First-principles data

Within r2SCAN+rVV10, a surface O atom (bonded to 3 Hf, and to W of the adsorbate; 1.2 Å below the adsorbate-free surface's top heavy atom) beside reacted W(NtBu)2(NMe2)2 (turned into C12H31N4OW (with OH from the slab, on Hf and O)) on hydroxylated monoclinic HfO2(-111) surface (2.3 terminal OH/nm², 2.3 bridging OH/nm²) (adsorbate coverage of 0.57 per nm²) (remark: other products may be lower) is found to have a shortest O-Hf bond distance of 2.17 Å, a longest O-Hf bond distance of 2.23 Å and a distance from surface O to the bonded W atom of the adsorbate of 2.23 Å.